First-principles data

r2SCAN shifted to the HSE06 gap run on Ba2 Ga1 O6 Ta1 in Fm3̄m finished: refractive index at long wavelengths = 2.06, electronic permittivity = 4.26, refractive index at 589 nm = 2.10, Abbe number = 39, onset of direct absorption at 1 per μm = 5.68 eV, calculated onset above band gap = 0.15 eV